V5Pd [C2/m] by DFT (PBEsol) -> lowest zone-center optical phonon frequency (negative if imaginary) 150.8 cm^-1
CaSb4 [P21/c] by r2SCAN meta-GGA -> modulus of rigidity (Hill average) 12.57 GPa, VRH Young's modulus 33.10 GPa, ν (Hill average) 0.317, polycrystalline longitudinal sound velocity 3.132 km/s, aggregate shear-wave velocity V_S 1.621 km/s
cupric fluoride (CuF2) [Cmce], lattice parameters set to AuF2 values by r²SCAN+D3(BJ)+SOC -> magnetization M 0.33 μ_B/atom
C15 LaIr2 by HSE06 hybrid DFT -> DOS within ~0.2 eV of E_F 0.292 states/eV per atom, modulus of rigidity (Hill average) 76.51 GPa, VRH Young's modulus 202.6 GPa, c11 265.5 GPa, c12 155.1 GPa, c44 95.20 GPa
SrPb2Te2Se [Immm] by r2SCAN meta-GGA -> aggregate shear-wave velocity V_S 1.847 km/s, Debye temperature derived from elastic moduli 189.0 K
RuPt5 [C2/m], at 16 gigapascals by MACE-MPA-0 (machine-learned potential) -> bulk modulus B_0 349 GPa
BaMnO2 [P3121] by DFT (PBEsol) -> ΔH_f -2.06 eV atom⁻¹
C4H8N2O2S [P-1] by r²SCAN+D3(BJ) -> ΔH_f -0.19 eV atom⁻¹